{"formula": "TaB2/GaAs (001) Schottky contact", "xc": "r2SCAN", "specific interfacial energy [J/m^2]": 1.36}
{"formula": "P6/mmm YCu5 (0001) on top of F-43m GaSb (100), coincidence cell 4", "xc": "r2SCAN+rVV10", "remark": "this method failed a lab check: work of separation", "W_sep [J/m^2]": 1.84}